First-principles data

orthorhombic Mg3Hf2TiIr3Al3 in Imm2, -0.75% biaxial strain in the (001) plane by DFT-r2SCAN -> total energy per atom referenced to zero strain 0.964 meV/atom, mean in-plane normal stress in the tension-positive convention -1.297 GPa
tetragonal BaRuAs in P4/nmm by rMS-RPBEl -> density of electronic states g(E) within roughly 0.2 eV on either side of the Fermi level 0.650 states/eV per atom
tetragonal Ca2La4In2SO in I4/mmm by DFT-HSE06 -> density of electronic states g(E) within roughly 0.4 eV on either side of the Fermi level 0.439 states/eV per atom, ω_max(Γ) of the simulation cell 345.7 1/cm
AgGaSn2 in P4/mmm by DFT-PBEsol -> lowest optical phonon frequency at Γ (imaginary shown as negative) 42.07 1/cm